| Compound | Space group | Functional | L* (CIELAB colour) | CIELAB red-green coordinate a* | b* (CIELAB color) | Colour coordinate C* (CIELAB) |
|---|---|---|---|---|---|---|
| orthorhombic intermetallic Sr$_2$RhIrGa$_4$ | No. 38 | r2SCAN meta-GGA | 80 | 1 | 17 | 17 |
| InGa2Al2 | C2/m | r2SCAN meta-GGA | 91 | 0.00 | -1 | 1 |
| tetragonal intermetallic La$_2$Cu$_4$Ga$_3$Al | No. 115 | r2SCAN meta-GGA | 77 | -1 | 3 | 3 |
| rhombohedral intermetallic Y$_3$MgZn$_8$ | No. 160 | r2SCAN meta-GGA | 86 | 0.00 | 6 | 6 |
| NbW4Mo5 | P4/mmm | r2SCAN meta-GGA | 79 | 2 | 0.00 | 2 |
| trigonal ZrMnSb$_2$ (zirconium manganese antimonide) | No. 164 | r2SCAN meta-GGA | 74 | 1 | 0.00 | 1 |
| Mg5ZrAu6 | Immm | r2SCAN meta-GGA | 89 | -1 | 5 | 5 |
| tetragonal intermetallic Ca$_2$Ir$_3$PtSn$_4$ | No. 115 | r2SCAN meta-GGA | 79 | 2 | 10 | 10 |
| tetragonal intermetallic SrLaSn$_6$ | No. 123 | r2SCAN meta-GGA | 90 | 0.00 | 5 | 5 |
| cubic LaAu$_4$Sb (lanthanum gold antimonide) | No. 216 | r2SCAN meta-GGA | 81 | -3 | -2 | 4 |
| tetragonal intermetallic HfVAl$_6$ | No. 123 | r2SCAN meta-GGA | 79 | -4 | 0.00 | 4 |
| tetragonal YRuRh$_2$C (yttrium ruthenium rhodium carbide) | No. 123 | r2SCAN meta-GGA | 77 | 1 | 2 | 3 |
| tetragonal Ir1 Mn2 Ru1 Si2 Ti2 | No. 115 | r2SCAN meta-GGA | 79 | -2 | 0.00 | 2 |
| tetragonal Pd$_7$ZnAs$_2$ (palladium zinc arsenide) | No. 139 | r2SCAN meta-GGA | 79 | 3 | 1 | 4 |
| Ni8GaGe2 | C2/m | r2SCAN meta-GGA | 79 | 2 | 7 | 7 |
| monoclinic Pd$_7$Bi$_2$Te$_2$ (palladium bismuth telluride) | No. 12 | r2SCAN meta-GGA | 77 | 0.00 | 4 | 4 |
| rhombohedral Au$_4$AlP$_{10}$ (gold aluminum phosphide) | No. 160 | r2SCAN meta-GGA | 69 | -2 | -3 | 3 |
| CaMg2Pd4Sn | R-3m | r2SCAN meta-GGA | 77 | 2 | 8 | 8 |
| hexagonal intermetallic MgNi$_3$Ga$_2$ | No. 194 | r2SCAN meta-GGA | 78 | 4 | 7 | 9 |
| trigonal N14 O2 Pa9 | No. 147 | r2SCAN meta-GGA | 64 | -1 | -7 | 8 |
| Ag4Ga3Al | C2/m | r2SCAN meta-GGA | 91 | 0.00 | -1 | 1 |
| tetragonal intermetallic NbRh$_3$Al$_2$ | No. 123 | r2SCAN meta-GGA | 79 | -4 | 5 | 7 |
| orthorhombic Ti$_2$Ta$_3$B$_6$ (titanium tantalum boride) | No. 65 | r2SCAN meta-GGA | 77 | 2 | 3 | 3 |
| SrPt3Zn2 | P6/mmm | r2SCAN meta-GGA | 80 | -2 | -3 | 4 |